{"compound": "monoclinic hafnia", "space_group": "P2₁/c, No. 14", "system": "Hf vacancy (V_Hf), charge -1, spin 1/2, about C1 symmetry, nucleus: Hf with 7 O at 1.91 to 2.73 Å, 2.73 Å from the atom with the most spin", "method": "r²SCAN on HSE06 geometries", "remark": "the state is in doubt; the isotropic part lacks core polarization", "isotropic ¹⁷⁷Hf hyperfine coupling a [MHz]": -4.76, "axial ¹⁷⁷Hf hyperfine coupling b (A∥ = a + 2b) [MHz]": -0.26}
{"compound": "cobalt disilicide", "space_group": "Fm3̄m, No. 225", "system": "(221) surface plane, outer planes as cut: Co/Si2/Co/Si2 at depths of 0.0/0.4/0.9/1.3 Å", "method": "rev-vdW-DF2", "remark": "not checked against measurements", "work function [eV]": 4.83, "experimental value": "CoSi2 (Fm-3m): work function 4.4 eV"}
{"compound": "CH₃N(CH₂)CCHN(CH₂)CH₂* → CH₃N(CH)CCHN(CH₂)CH₂* + H* step on the Ni-terminated δ-Ni₂Si(100) slab (axes b < a < c)", "method": "rev-vdW-DF2", "C-H distance in the transition state (breaking bond) [Å]": 1.77, "magnitude of the transition state's imaginary frequency (rigid slab) [cm-1]": 585, "net Bader charge on the adsorbate in the transition state [e]": -0.67, "zero-point correction to the forward barrier [eV]": -0.14}
{"compound": "α-cristobalite SiO2(101) with 4.9 Si-CH3 per nm²", "system": "etch step (*O)3Si(CH3) + H2O(g) → (*O)3Si(OH) + CH4(g) (H2O replacing CH3), 1.63 nm² cell", "method": "r²SCAN+rVV10", "highest occupied level of the slab (before the step, relative to vacuum) [eV]": -7.32, "lowest unoccupied level of the slab (before the step, relative to vacuum) [eV]": -0.65, "change in the cell's outward dipole (at the transition state, from the surface before the step) [e Å]": 0.10}
{"compound": "H/Si₀.₅Ge₀.₅(100)-(2×1) with 1 H on every dimer atom", "system": "reaction Si-H* + HfCl4 → Si-HfCl3* + HCl (ligand exchange on a hydrogen-ended surface), 1.22 nm² cell", "method": "transition-state theory on r²SCAN+rVV10", "remark": "not checked against measurements; one random arrangement of the alloy; the products lie above the transition state", "log10 of the rate constant of crossing the barrier in s⁻¹ (from the adsorbed state, 300 °C)": -1.0, "log10 of the rate constant of crossing the barrier in s⁻¹ (from the adsorbed state, 400 °C)": 1.1}
{"compound": "clean tungsten (110) surface", "system": "NH3 adsorbed on a full inhibitor layer of aniline (bound by aniline → C6H6N* + ½ H2; 2.0 per nm²), 1.48 nm² cell", "method": "r²SCAN+rVV10", "remark": "the reference surface relaxed to a lower form", "shortest distance from the molecule's N to the surface's W [Å]": 2.30, "shortest distance from the molecule's H to the surface's N [Å]": 2.10, "net Bader charge of the adsorbed molecule [e]": 0.04}
{"compound": "beta-Si3N4", "space_group": "P63/m", "system": "Sn on Si's site, neutral, 1e20 defects/cm³, averaged over directions", "method": "HSE06 (partly with r²SCAN force constants) + T-matrix and Boltzmann transport", "remark": "the same calculation in r2SCAN missed its lab check; may not be converged in the phonon mesh; this method makes the pure crystal's conductivity far too high", "added thermal resistivity at 300 K [m K/kW]": 9.5}
{"compound": "the reaction Pt(CH3)2(CO)2* → Pt(CH3)(CO)2* + CH3* on Si-terminated PtSi(011) (axes b < a < c)", "method": "rev-vdW-DF2", "remark": "it probably has a faster way to split", "Pt-C distance in the transition state (breaking bond) [Å]": 2.28, "magnitude of the transition state's imaginary frequency (rigid slab) [cm-1]": 121, "net Bader charge on the adsorbate in the transition state [e]": -1.00, "zero-point correction to the forward barrier [eV]": -0.02}
{"compound": "amorphous In-Ga oxide (In:Ga = 1:5)", "system": "O atom (bonded to 3 Ga at 1.85 to 1.97 Å), defect-free, quenched sample 2", "method": "LAK on r²SCAN geometries", "remark": "such values missed their lab check; a learned potential made the glass", "quadrupole coupling C_Q of ¹⁷O [MHz]": 7.04}
{"compound": "reaction Ti(N(CH3)2)2Cl* + Al(CH3)3Cl* → Ti(N(CH3)2)2(CH3)Cl* + Al(CH3)2Cl* on Al-terminated γ-TiAl(110)", "method": "harmonic transition-state theory on RPBE//rev-vdW-DF2", "remark": "only an estimate, as no saddle converged", "log10 of the backward rate constant in s⁻¹ (300 °C, per site at unit coverages)": -1.2}
{"compound": "tungsten carbide", "space_group": "P6̄m2, No. 187", "system": "bound O–vacancy pair, with the vacancy on the C site,, O next to 6 W and 8 C, including the vacancy's formation, O taken from H2O with release of H2, removed C referred to the pure element", "method": "DFT-r2SCAN", "remark": "not checked against measurements", "solution energy (without zero-point energy) [eV]": 0.37, "solution energy (with zero-point energy) [eV]": 0.15}
{"compound": "MoOF₂_ads on molybdenum (321)", "method": "optB88-vdW//rev-vdW-DF2", "remark": "the same calculation in rev-vdW-DF2 missed its lab check; some starts fell apart, so it may be short-lived", "adsorption energy (negative if bound) [eV]": -5.44, "formation energy (against Mo(s), HF(g), H2O(g) and H2(g)) [eV]": -4.36}
{"compound": "α-Al2O3", "space_group": "R-3c", "system": "Sb on Al's site, charge +1, spin 1/2, about C3 symmetry, nucleus: O with 3 Al at 1.89 to 2.03 Å and 1 Sb at 2.11 Å, 2.11 Å from the atom with the most spin, mean of 3 alike", "method": "DFT-HSE06", "remark": "this charge is never the stable one", "isotropic ¹⁷O hyperfine coupling a [MHz]": -28.9, "axial ¹⁷O hyperfine coupling b (A∥ = a + 2b) [MHz]": -7.84, "quadrupole coupling eQVzz/h of ¹⁷O [MHz]": 2.72, "field-gradient asymmetry η": 0.72, "net spin on the atom (in its Voronoi cell) [electrons]": 0.044, "net s spin on the atom (in its PAW sphere) [electrons]": 0.003}
{"compound": "gas-phase dissociative ionization e⁻ + RhCp(CO) → RhCp + CO⁺ + 2 e⁻", "method": "r²SCAN-D4//ωB97X-D3(BJ)", "remark": "not checked against measurements; a ground state's spin is unsure", "thermochemical threshold energy at 0 K [eV]": 16.16}
{"compound": "Σ29 (423)[11-2] symmetric tilt grain boundary in CsCl-type NiAl", "method": "DFT-r2SCAN", "shortest Al-Al distance [Å]": 2.61, "shortest Al-Ni distance [Å]": 2.26, "shortest Ni-Ni distance [Å]": 2.39}
{"compound": "clean AlN(101̄0) surface", "system": "reacted EtOH (split into C2H5O (on Al) and H (on N)), coverage 1.08 per nm²", "method": "r²SCAN on r²SCAN+rVV10 geometries", "remark": "other products may be lower", "shift of the vacuum level by the adsorbate (relative to the adsorbate-free surface) [eV]": -0.20}
{"compound": "interstitial H in amorphous In-Ga-Zn oxide (In:Ga:Zn = 1:2:1)", "method": "HSE06 + transition-state theory with r²SCAN prefactors", "remark": "a learned potential made the glass; the activation energy is too high, to judge by measurements", "standard deviation over samples of the activation energy of the defect's diffusivity (charge +1, 100 to 400 °C) [eV]": 0.18}
{"compound": "antipolar orthorhombic (Pbca) HfO2 with Al on 6.25% of the cation sites and compensating vacancies on 1.56% of the O sites, with the dopants filling adjacent cation planes in turn, normal to the polar phase's c axis", "system": "stress-free, Hf30Al2O63 cell", "method": "HSE06 on r²SCAN+rVV10 geometries", "remark": "not checked against measurements", "highest filled level relative to the polar Pca21 phase's (aligned at the anions) [eV]": -0.08, "lowest empty level relative to the polar Pca21 phase's (aligned at the anions) [eV]": 0.00}
{"compound": "anti-NiAs-type rhodium monoboride", "system": "r2SCAN structure", "method": "HSE06 + Boltzmann transport with a constant mean free path", "remark": "not checked against measurements", "transverse orbital magnetoresistance Δρ/ρ (averaged over three axes, with field times mean free path at 100 T nm) [%]": 0.44, "transverse orbital magnetoresistance Δρ/ρ (averaged over three axes, with field times mean free path at 1000 T nm) [%]": 30, "longitudinal orbital magnetoresistance Δρ/ρ (averaged over three axes, with field times mean free path at 100 T nm) [%]": 0.19, "longitudinal orbital magnetoresistance Δρ/ρ (averaged over three axes, with field times mean free path at 1000 T nm) [%]": 12}
{"compound": "complex formed between MoO₂Br₂ and SiF(OSiH₃)₃ in the gas phase before they react to yield MoO₂BrF and SiBr(OSiH₃)₃", "system": "singlet; second reactant: a molecular model of a fluoride; surface modeled: silica", "method": "r²SCAN-D4//ωB97X-D3(BJ)", "remark": "not checked against measurements", "enthalpy at 298 K relative to the separated reactants [kJ/mol]": -30.3}
{"compound": "amorphous In-Ga oxide (In:Ga = 2:1)", "system": "In atom (with a share of the trapped electrons; neighbours O at 2.10, 2.14, 2.16 and 2.32 Å; nearest metal In at 2.79 Å; 2.38 Å from the defect) at interstitial H (charge -1; as a hydroxyl; nearest metals Ga at 2.4 Å, In at 2.4 Å, Ga at 2.4 Å, In at 2.7 Å and Ga at 2.7 Å)", "method": "DFT-r2SCAN", "remark": "a learned potential made the glass; the structure isn't a minimum in HSE06; metals trap two of the electrons, and in HSE06 such forms are almost never as stable as charge +1", "gain of s electrons in the atom's sphere (relative to the same atom without the defect)": 0.06}
{"compound": "the aqueous cleavage of the Si-C bond of Si(OSiH3)3-CH3 (a cluster model of a low-k organosilicate) by H3PO4", "system": "3 further explicit waters, etchant at 1 mol/L, direct path with no adduct", "method": "PBE0-D3(BJ)/SMD//B3LYP-D4", "remark": "this method missed its lab check", "Gibbs energy of the reactant complex relative to the separated reactants (25 °C) [kJ/mol]": 26.3, "Gibbs energy of the transition state relative to the separated reactants (Si-O forms, Si-C breaks and 2 H transfers, 25 °C) [kJ/mol]": 186.7, "Gibbs energy of the product complex relative to the separated reactants (25 °C) [kJ/mol]": -65.5}
{"compound": "CH₃CH(CH₃)CH₃* dissociation to CH₃C(CH₃)CH₃* and H* on the Mo/N termination of β-Mo₂N(001)", "method": "RPBE//rev-vdW-DF2", "remark": "the reactant is unbound in this method, so this means little", "activation barrier from the adsorbed reactant [eV]": 1.21}
{"compound": "gas-phase ion-pair formation e⁻ + RuMe(CO)2 → Ru(CO)2⁺ + CH3⁻ + e⁻", "method": "PBE0-D3(BJ)//ωB97X-D3(BJ)", "remark": "not checked against measurements", "thermochemical threshold energy at 0 K [eV]": 9.75}